Computed values

[r²SCAN+rVV10] (-111) surface of monoclinic HfO2, hydroxylated with 2.3 terminal and 2.3 bridging OH per nm², reaction O-H* + O-WF5* → (O)2WF4* + HF (later ligand exchange; following O-H* + WF6 → O-WF5* + HF; the grafted W is bonded to two O of the surface), 1.31 nm² surface cell (remark: this method missed its lab check on barriers): activation barrier = 1.40 eV, reverse barrier (from the adsorbed products) = 0.02 eV, overall barrier (largest rise from any state to a later one, desorption included) = 2.09 eV
[HSE06-D3(BJ)//r²SCAN+rVV10] otherwise uncovered germanium (001) surface with 2×1 periodicity, reaction BCl* → B* + Cl* (decomposition of an adsorbed fragment; the group's Cl moves to a surface Ge atom that is two bonds from its site) bridging the two atoms of one dimer (Ge and Ge), surface cell area 2.56 nm² (remark: r2SCAN+rVV10 missed its lab check on barriers): activation barrier = 1.23 eV, reverse barrier = 1.11 eV
[PBE0-D3(BJ) on r²SCAN+rVV10 geometries] GeSe2 with an amorphous structure, reaction Se-Se + HBr → Se-Br + H-Se of one molecule with one Se-Se bond, reaction at the bond whose TS lies lowest of those examined (remark: barely checked against measurements; a learned potential made the glass; probably about 0.2 eV too low, to judge by coupled cluster on molecules): activation barrier (from the molecule's lowest state beside the bond) = 1.25 eV
[HSE06-D3(BJ)//r²SCAN+rVV10] α-cristobalite SiO2(101) slab with 4.9 single Si–OH groups per square nanometer of surface, reaction Ga-O-H* + Sn(NMe2)4 → Ga-O-Sn(NMe2)3* + HNMe2 (next cycle's ligand exchange; following O-H* + GaMe3 → O-GaMe2* + CH4 and then O-GaMe2* + H2O → O-GaMe(OH)* + CH4 and then O-GaMe(OH)* + H2O → O-Ga(OH)2* + CH4; the grafted Ga is bonded to one O and one OH of the surface), 1.63 nm² surface cell (remark: r2SCAN+rVV10 missed its lab check on barriers; a barrierless path may exist; a lower path may exist; the starting surface has a lower form): activation barrier (from the adsorbed state) = 0.43 eV, transition-state energy (relative to the separated reactants) = -1.50 eV, reverse barrier (from the adsorbed products) = 1.09 eV, overall barrier (largest rise from any state to a later one, desorption included) = 1.14 eV
[PBE0-D3(BJ) on r²SCAN+rVV10 geometries] La2Hf2O7 with an amorphous structure, reaction Hf-O + H2 → Hf-H + H-O of one molecule with one Hf-O bond, at one 2.15 Å bond picked for a low transition state and for a low product, with the attacked Hf bonded to 6 O, and the leaving O to 2 Hf and 2 La at angles of 90°, 123° and 126° to the bond (remark: barely checked against measurements; a learned potential made the glass; other bonds change too; probably about 0.2 eV too low, to judge by coupled cluster on molecules; the search is unsure in glasses with a metal): activation barrier (from the molecule's lowest state beside the bond) = 0.14 eV
[rev-vdW-DF2 on r²SCAN+rVV10 geometries] Zn2SiO4 with an amorphous structure, reaction Zn-O + HF → Zn-F + H-O of one molecule with one Zn-O bond, for one 1.95 Å bond chosen as representative, with 4 O around the Zn under attack and 1 Si plus 2 Zn around the leaving O, at 109° and 135° to the bond (remark: barely checked against measurements; a learned potential made the glass; other bonds change too; probably about 0.2 eV too low, to judge by coupled cluster on molecules; the search is unsure in glasses with a metal; includes the molecule's move from another atom, where it may react more easily; the attacked bond doesn't fully break; a higher saddle may lie on the way): activation barrier (from the molecule's lowest state beside the bond) = 1.01 eV
[rev-vdW-DF2//r²SCAN+rVV10] InF3(01-12), ligand transfer F* + AlCl(CH3)2 → Cl* + AlF(CH3)2, which hands Cl to a top In atom (originally bonded to 6 F; already with 1 Cl in place of as many F), surface unit cell of 1.17 nm² (remark: r2SCAN+rVV10 missed its lab check on barriers; a barrierless path may exist; a higher saddle may lie on the way; a lower path may exist; other bonds change too; the barrier may be largely the molecule's release from another site): activation barrier (from the adsorbed state) = 1.21 eV, transition-state energy (relative to the separated reactants) = -0.73 eV, reverse barrier (from the adsorbed products) = 1.54 eV
[RPBE//r²SCAN+rVV10] β-Si3N4(0001) with 6.0 OH and 6.0 NH per nm², etch step (*N)2Si(OH)2 + H2O(g) → (*N)Si(OH)3 + *NH (H2O breaking the Si-N back bond; once the site has reacted with 1 H2O; the site also has a dative bond to *NH2), 1.50 nm² cell (remark: r2SCAN+rVV10 missed its lab check on barriers; a higher saddle may lie on the way; includes the relief of any strain from the step before; the surface is metastable, as it has a lower form): activation barrier (from the adsorbed state) = 1.46 eV, transition-state energy (relative to the separated reactants) = 0.98 eV
[rev-vdW-DF2 on r²SCAN+rVV10 geometries] hydrogenated amorphous silicon carbide (SiC:H) with 42% H (modelled as Si40C44H60), reaction Si-CH3 + H2S → Si-SH + CH4 of one molecule with one Si-CH3 bond, at the bond with the lowest transition state found (remark: barely checked against measurements; the glass is a bond-switching model; probably about 0.2 eV too low, to judge by coupled cluster on molecules): activation barrier (from the molecule's lowest state beside the bond) = 1.78 eV
[HSE06-D3(BJ)//r²SCAN+rVV10] Si(100)-(2×1), with one I on each dimer atom, etch step (*Si)2(*SiI)SiI → the surface without it + SiI2(g) (SiI2 leaving, with its neighbour's I), 1.18 nm² cell (remark: r2SCAN+rVV10 missed its lab check on barriers; for the first to leave a perfect terrace; includes the strain of a crowded layer; the saddle may be that of another motion): activation barrier = 4.56 eV
[HSE06-D3(BJ)//r²SCAN+rVV10] H/AlN(0001), with the reaction site excluded from the H coverage, reaction OH* + H* → O* + H2(g) (elimination from an adsorbed fragment; the group's H leaves with the other site's H, and its O atom bonds to that site) at two neighbouring top atoms (Al-OH and Al-H), three out of four top-layer atoms carry H, 1.00 nm² simulation cell (remark: not checked against measurements; the surface rearranged as it relaxed): activation barrier (from the start of the path) = 0.82 eV, reverse barrier (from the adsorbed products) = 0.40 eV
[r²SCAN on r²SCAN+rVV10 geometries] GeO2 with an amorphous structure, reaction Ge-O + HCl → Ge-Cl + H-O of one molecule with one Ge-O bond, reaction at the bond whose TS lies lowest of those examined (remark: barely checked against measurements; a learned potential made the glass; probably about 0.2 eV too low, to judge by coupled cluster on molecules; a higher saddle may lie on the way): activation barrier (from the molecule's lowest state beside the bond) = 0.44 eV
[r²SCAN+rVV10] hydroxylated monoclinic ZrO2(001), with 7.5 bridging OH per nm², reaction O-AlMe(OiPr)* + H2O → O-Al(OH)(OiPr)* + CH4 (co-reactant's ligand exchange; following O-H* + AlMe2(OiPr) → O-AlMe(OiPr)* + CH4; the grafted Al is bonded to two O and one OH of the surface), 1.07 nm² cell (remark: this method missed its lab check on barriers): activation barrier (from the adsorbed state) = 0.85 eV, transition-state energy (relative to the separated reactants) = -0.19 eV, reverse barrier (from the adsorbed products) = 1.07 eV
[r²SCAN+rVV10] α-Al2O3(0001) bearing 15.3 bridging OH per nm² (hydroxylated), reaction O-TaCl4* + H2O → O-TaCl3(OH)* + HCl (co-reactant's ligand exchange; following O-H* + TaCl5 → O-TaCl4* + HCl; the grafted Ta is bonded to one O and two OH of the surface), 1.37 nm² surface cell (remark: this method missed its lab check on barriers; a higher saddle may lie on the way; a lower path may exist): activation barrier (from the adsorbed state) = 0.93 eV, transition-state energy (relative to the separated reactants) = 0.15 eV
[rev-vdW-DF2 on r²SCAN+rVV10 geometries] a-SiOC (9 at.% C, H-free, Si42C10O64 supercell), reaction Si-C + CH3OH → Si-OCH3 + H-C of one molecule with one Si-C bond, for a representative 1.93 Å bond between the Si under attack (bound to 2 O, 2 C) and the leaving-group C (bound to 4 Si, at 109°, 113° and 117° to the bond) (remark: barely checked against measurements; the glass is a bond-switching model; other bonds change too; probably about 0.2 eV too low, to judge by coupled cluster on molecules; includes the molecule's move from another atom, where it may react more easily): activation barrier (from the molecule's lowest state beside the bond) = 3.97 eV
[rev-vdW-DF2//r²SCAN+rVV10] clean InAs(001)(2×4)-β2, reaction CCl4(g) → CCl3* + Cl* (dissociative adsorption; CCl3 goes to the As atom and Cl to the In atom) at a threefold atom at the trench's edge and the dimer atom that it bears (bare In and bare As), surface cell area 2.96 nm² (remark: r2SCAN+rVV10 missed its lab check on barriers; its electronic state is in doubt): activation barrier (from the adsorbed state) = 0.48 eV, transition-state energy (relative to the separated reactants) = 0.04 eV, reverse barrier = 1.92 eV, overall barrier (largest rise from any state to a later one) = 0.48 eV
[r²SCAN+rVV10] clean (0001) surface of Co, reaction OH* → O* + H* (ligand's decomposition on a metal; following H2O → OH* + H), surface cell area 0.84 nm² (remark: not checked against measurements): activation barrier = 1.15 eV, reverse barrier = 1.17 eV
[ωB97M-V//r²SCAN+rVV10] otherwise clean GaAs(001)-β2(2×4), reaction PH3(g) + CH3* → PH2* + CH4(g) (exchange with a surface group; the molecule's H atom bonds to the surface group's C atom, and the rest of the molecule stays on the surface) at a surface Ga atom at the trench's edge, a neighbouring As bears H, 2.55 nm² cell (remark: not checked against measurements): activation barrier (from the adsorbed state) = 1.59 eV, transition-state energy (relative to the separated reactants) = 0.80 eV, reverse barrier (from the adsorbed products) = 1.20 eV
[rev-vdW-DF2//r²SCAN+rVV10] a-Si2N2O (1.7 NH2 nm⁻², 3.4 OH nm⁻², 3.4 NH nm⁻²), etch step (*NH)2(*O)Si(OH) + HF(g) + NH3(g) → (*NH)(*O)SiF(OH) + *NH2 + NH3(g) (HF breaking the Si-N back bond, with NH3 as the proton's relay), 1.18 nm² slab cell, reaction at the Si with starting bonds of 1.62 and 1.66 Å to O and 1.70 and 1.73 Å to N, of which the 1.73 Å one is cleaved (remark: r2SCAN+rVV10 missed its lab check on barriers; a higher saddle may lie on the way; a proton is already shared or passed in the adsorbed state; its edge-sharing tetrahedra may be unusually reactive; one patch of a glass that a learned potential made; one site of one small amorphous model; the surface is metastable, as it has a lower form): activation barrier (from the adsorbed state) = 1.19 eV
[r²SCAN+rVV10] RuAl(110) bearing 9.0 F per nm² on the terrace, etch step *RuF3 + *F → RuF4(g) (the Ru is an adatom, and takes F from the terrace), surface unit cell of 1.00 nm² (remark: not checked against measurements; a structure isn't fully relaxed; includes a rearrangement of the surface; its electronic state is in doubt; other bonds change too; r2SCAN+rVV10's magnetism here may be an artefact; the saddle may be that of another motion): activation barrier (from the start of the path) = 1.66 eV
[r²SCAN+rVV10] bare (10-10) face of hexagonal wurtzite ZnO, ligand transfer O* + SiF4 → O-SiF3* + F*, which hands F to a top Zn atom (originally bonded to 3 O), surface unit cell of 1.34 nm² (remark: not checked against measurements; a higher saddle may lie on the way; the saddle covers only a later part of the step): activation barrier (from the adsorbed state) = 0.48 eV, transition-state energy (relative to the separated reactants) = -1.43 eV
[rev-vdW-DF2//r²SCAN+rVV10] bare In0.5Ga0.5As(110), etch step *GaF + HF(g) → *GaF-F + H (on 1 As) (HF splitting its H-F bond; once the site has reacted with 1 HF), 1.46 nm² cell (remark: not checked against measurements; a higher saddle may lie on the way; the alloy is an ordered stand-in): activation barrier (from the adsorbed state) = 1.03 eV, transition-state energy (relative to the separated reactants) = 0.07 eV, reverse barrier = 0.26 eV
[ωB97M-V//r²SCAN+rVV10] clean GaN(10-10), reaction Ga(CH3)3(g) → Ga(CH3)2* + CH3* (dissociative adsorption; Ga(CH3)2 goes to the N atom and CH3 to the Ga atom) at two top atoms that face each other across a trough (bare Ga and bare N), 1.32 nm² cell (remark: r2SCAN+rVV10 missed its lab check on barriers): activation barrier (from the adsorbed state) = 0.03 eV, transition-state energy (relative to the separated reactants) = -1.72 eV, reverse barrier = 0.35 eV
[rev-vdW-DF2//r²SCAN+rVV10] hydroxylated rutile SnO2 (110) surface with terminal and bridging OH densities of 4.7 and 4.7 nm⁻² respectively, reaction O-H* + O-SnI3* → (O)2SnI2* + HI (later ligand exchange; following O-H* + SnI4 → O-SnI3* + HI; the grafted Sn is bonded to one O and one OH of the surface), surface cell area 1.29 nm² (remark: r2SCAN+rVV10 missed its lab check on barriers; a lower path may exist; sensitive to the slab's thickness; the saddle may be that of another motion): activation barrier = 1.07 eV, reverse barrier (largest rise from a minimum to a saddle) = 0.05 eV, overall barrier (largest rise from any state to a later one, desorption included) = 1.27 eV
[rev-vdW-DF2//r²SCAN+rVV10] clean Si(001)-2×1, with its top layer of Ge, reaction Al (second layer) + Ge (top layer) → Al (top layer) + Ge (second layer) (direct exchange between the top two layers; the two bonded atoms swap places directly, with no adatom or vacancy to help), 2.36 nm² cell (remark: not checked against measurements; the reference surface relaxed to a lower form): activation barrier = 0.92 eV
[r²SCAN+rVV10] Ta2O5 with an amorphous structure, reaction Ta-O + CH3OH → Ta-OCH3 + H-O of one molecule with one Ta-O bond, single typical site: bond length 2.11 Å, Ta under attack with 6 O neighbors, departing O with 3 Ta neighbors and angles to the bond of 104° and 127° (remark: barely checked against measurements; a learned potential made the glass; other bonds change too; probably about 0.2 eV too low, to judge by coupled cluster on molecules; the search is unsure in glasses with a metal; the attacked bond doesn't fully break): activation barrier (from the molecule's lowest state beside the bond) = 0.74 eV